Computed values

Crystal; Space group; Case; Method; Calculated band gap Eg [eV]; experiment
PtCuGa6; P-6m2; -; DFT-LDA; 0.00; -
GaScO₃; Cm; -; r2SCAN+D3(BJ); 3.52; -
In₃ScO₆; R3; on the lattice of In3GaO6; r2SCAN+rVV10; 3.05; -
Sb₂STe₂; R3m; -; HSE06@PBE; 0.64; -
TiSnPb₂O₆; Pmm2; -; hybrid DFT (HSE06); 3.42; -
B₃AsSb₂; P3m1; -; HSEsol; 0.92; -
ordered CsGeCl₁.₅Br₁.₅; Cm; at 1 GPa; HSE06@PBE; 0.94; -
Zr₂LaKO₆; I4̄2m; -1.2% biaxial strain in the (001) plane; DFT (r2SCAN); 4.33; -
BaTiO3; C2221; +1.5% uniaxial strain along [001]; PBEsol0; 4.43; unstrained BaTiO3 (perovskite, P4mm): band gap 3.3 eV (approximate)
ZnSiO₃; Pnma; -; HSE03; 5.49; -
BiAgAsI; R3m; on the lattice of AgBiPI; PBE+D3(BJ); 0.00; -
LiOH; P4/nmm; -; GW (G0W0@PBE); 7.48; -
cadmoselite (CdSe); -; +0.8% biaxial strain in the (0001) plane; PW91; 0.62; unstrained CdSe (hexagonal, P63mc): band gap 1.7 eV
ordered Cd₀.₅Hg₀.₅S₀.₅Te₀.₅; P3m1; -; DFT (PBEsol); 0.00; -
Co6TiSiGe5; P6mm; -; MS2; 0.00; -
AlYO₃; R3̄c; -; DFT (PBEsol); 5.07; -